Simulation summary

r2SCAN predicts that LaInGaSn (Pmmm) has an intraband plasma frequency of 6.06 eV, a Fermi velocity v$_{F}$ (rms) of 9.13 ×10⁵ m/s, a product of resistivity and mean free path of 13.1 ×10⁻¹⁶ Ω m², an ω$_{p}$,min of 5.65 eV, a largest principal plasma frequency of 6.54 eV and a figure of merit ρλ along the optimal transport axis of 11.7 ×10⁻¹⁶ Ω m².